r2SCAN predicts that Ca2Cu3Ga5 intermetallic (No. 115) has a density of states at the Fermi energy of 0.32 per eV per atom.

r2SCAN gives CePtAl2 intermetallic (No. 63) a ⟨V_Bader⟩(Ce) of 22.5 Å3, a ⟨V_Bader⟩(Pt) of 35.6 Å3 and a ⟨V_Bader⟩(Al) of 12.5 Å3.